* interstitial H in amorphous InGaZnO4 of low density (5.53 g/cm³), mean over samples: DD-PBE0 + transition-state theory with r2SCAN prefactors (remark: a learned potential made the glass; the activation energy is too high, to judge by measurements) activation energy of the defect diffusion coefficient, charge +1, 100–400 °C 1.31 eV